Computed values

Calculations on the manganese palladium gallium germanide Mn2Pd2GaGe (space group P-3m1, No. 164) with DFT (r2SCAN) yield a ρ of 8.50 g cm⁻³, an atomisation energy per atom of 4.00 eV atom⁻¹ and a total DOS at the Fermi energy of 0.258 per eV per atom.
With DFT (r2SCAN), we obtain for NbF3 (space group Ibam) a maximum local magnetic moment of 0.97 Bohr magnetons, a net magnetization of 0.00 T and a ferromagnetic stabilization energy relative to the lowest competing magnetic order of -9.1 meV per magnetic atom.
With DFT (r2SCAN), we obtain for SrN2 (space group C2/c) a modulus of rigidity of 38 GPa and an E-modulus of 96 GPa.
With DFT (r2SCAN), we obtain for the calcium beryllium phosphide CaBe5P4 (space group R3m, No. 160) a modulus of rigidity of 55 GPa and an E-modulus of 137 GPa.
With r2SCAN+rVV10, we obtain for LaVP2 (space group F-43m) a formation enthalpy of -1.14 eV atom⁻¹.
Calculations on cubic perovskite MnTlCl3 with r2SCAN+U+rVV10 yield a net spin moment of 0.00 Bohr magnetons per atom.
With the RPA on the volume (on r2SCAN's orbitals), we obtain for MgSO3·5H2O (space group P1, No. 1) a V0 (RPA) of 8.94 Å3/atom.
Calculations on the strontium iridium oxide Sr3IrO5 (space group Pcca, No. 54) with DFT (r2SCAN) yield a maximum local magnetic moment of 0.33 Bohr magnetons, a net magnetization of 0.00 T and a ferromagnetic stabilization energy relative to the lowest competing magnetic order of -6 meV per magnetic atom.
With hybrid DFT (HSE06), we obtain for CaPbB2O6 (space group R-3, No. 148) a calculated direct band gap of 4.18 eV and a calculated SOC-corrected band gap of 3.65 eV.
With r2SCAN+rVV10, we obtain for CoSe (space group F-43m) a maximum local magnetic moment of 2.21 Bohr magnetons, a net magnetization of 0.00 T and a ferromagnetic stabilization energy relative to the lowest competing magnetic order of -204.7 meV per magnetic atom.
Calculations on cubic CoBaO3 with DFT (r2SCAN) yield a formation enthalpy of -1.86 eV atom⁻¹.
Calculations on Ru3Ir (space group R-3m) with DFT (r2SCAN) yield a formation enthalpy of -0.02 eV atom⁻¹.
With r2SCAN+rVV10, we obtain for the ordered HgSn0.5Si0.5As2(114) surface (space group I-4, No. 82) a surface formation energy of 0.68 J/m2.
Calculations on the yttrium oxide Y4O5 (space group C2/m, No. 12) with r2SCAN+rVV10 yield a formation enthalpy of -3.59 eV atom⁻¹.
Calculations on the barium lanthanum copper arsenide Ba3LaCuAs4 (space group P4/mmm, No. 123) with DFT (r2SCAN) yield a net spin moment of 0.00 Bohr magnetons per atom.
With r2SCAN+rVV10, we obtain for HfNi4As4 (space group P4/m) a ρ of 8.94 g cm⁻³, a decomposition energy (negative if stable) of 111 meV/atom, an atomisation energy per atom of 4.70 eV atom⁻¹ and a total DOS at the Fermi energy of 0.49 per eV per atom.
Calculations on Mn2Al9 (space group P21/c) with DFT (r2SCAN) yield a formation enthalpy of -0.07 eV atom⁻¹.
Calculations on intermetallic Co2Rh4Be3Al2 (space group I4/mmm, No. 139) (temperature: 1600) with PET-OMat yield a difference between the highest and lowest coefficients of linear thermal expansion along the lattice axes over 300–1600 K, from molecular dynamics with a universal machine-learning interatomic potential of 3.4 ppm/K.
Calculations on the sodium barium gallium arsenide Na3Ba3GaAs4 (space group P63mc, No. 186) with G₀W₀@r2SCAN, before the exciton yield a calculated fundamental gap from G0W0 without electron–hole interaction of 1.22 eV.
With r2SCAN+rVV10, we obtain for the nickel gold selenide Ni2Au2Se5 (space group Pca21, No. 29) a calculated E_gap of 0.00 eV.
With DFT (r2SCAN), we obtain for the neodymium copper titanium oxide Nd2CuTiO6 (space group P21/c, No. 14) (remark: 4f moments left out) a net spin moment of 0.00 Bohr magnetons per atom.
With DFT (r2SCAN), we obtain for the strontium tin tungsten oxide Sr4Sn5W2O12 (space group P1, No. 1) (spin polarisation off) a calculated E_gap of 0.00 eV.
Calculations on SnMo3SiN5 (space group P2/m) with r2SCAN+rVV10 yield an atomic volume of 12.2 Å3/atom.
Calculations on AsTeF (space group P21, No. 4) with r2SCAN+rVV10 yield a ρ of 5.07 g cm⁻³, a decomposition energy (negative if stable) of 31 meV/atom and an atomisation energy per atom of 3.14 eV atom⁻¹.
Calculations on the (100) surface of Tl2TiO5 (space group Pnma) with DFT (r2SCAN) yield a surface formation energy of 0.93 J/m2.
With r2SCAN+rVV10, we obtain for Cu2NiGeP4 (space group P21, No. 4) an atomic volume of 15.6 Å3/atom.
With r2SCAN+DMFT at 600 K with a fixed double counting, paramagnetic, we obtain for the cobalt palladium nitride Co12Pd4N3 (space group I4/mmm, No. 139) (double counting: fixed, kelvin: 600) a DMFT spectral gap in the paramagnetic state of 0.0 eV.
With DFT (r2SCAN), we obtain for intermetallic LuCoTl2 (space group Pmma, No. 51) (remark: the magnetic order is undecided) a maximum local magnetic moment of 1.93 Bohr magnetons, a net magnetization of 0.21 T, an absolute value of the spin polarization at EF of 14 % and a ferromagnetic stabilization energy relative to the lowest competing magnetic order of 0.0 meV per magnetic atom.
Calculations on the nickel aluminum silicide Ni12Al11Si (space group P-3m1, No. 164) with DFT (r2SCAN) yield a ρ of 6.11 g cm⁻³, a decomposition energy (negative if stable) of 1 meV/atom, an atomisation energy per atom of 4.83 eV atom⁻¹ and a total DOS at the Fermi energy of 0.37 per eV per atom.
Calculations on NbVO5 (space group P4/n) with hybrid DFT (HSE06) yield a calculated E_gap of 3.23 eV.
Calculations on CoSnO4 (space group Pbcn) with r2SCAN+U yield a ρ of 6.23 g cm⁻³ and a decomposition energy (negative if stable) of 101 meV/atom.
With DFT (r2SCAN), we obtain for ordered BaGe0.5Si0.5P2 (space group C2, No. 5) a net spin moment of 0.00 Bohr magnetons per atom.